Simulation summary

Within DFT-HSE06, Mg$_{3}$Mn$_{3}$Se$_{4}$Te$_{2}$ (P3m1, #156) (+3% biaxial (0001) strain at constant perpendicular cell length) (remark: not the ground state) is found to have an average distance from each atom to its closest neighbor of 2.641 Å, a minimum distance from Se to its nearest neighbors of 2.589 Å and a maximum distance from Se to its first-shell neighbors of 2.679 Å. Within DFT-r2SCAN, Sr2AuN (R-3m) (on the lattice of Ca2AuN) is found to have an average distance from each atom to its closest neighbor of 2.628 Å and an average nearest-neighbor distance at the 3-coordinate Sr site of 2.491 Å. GaAlN2 (P3m1) (+2.4% biaxial strain in the (10-10) plane, other dimensions held) was studied in DFT-r2SCAN, where its average distance from each atom to its closest neighbor equals 1.933 Å, its minimum distance from Ga to its nearest neighbors equals 1.957 Å and its maximum distance from Ga to its first-shell neighbors equals 2.005 Å. ZrMo$_{2}$C (Cmmm, #65) (in the ZrTa$_{2}$C lattice) was studied in DFT-r2SCAN, where its average distance from each atom to its closest neighbor equals 2.205 Å and its average nearest-neighbor distance at the 2-coordinate Mo site equals 2.134 Å.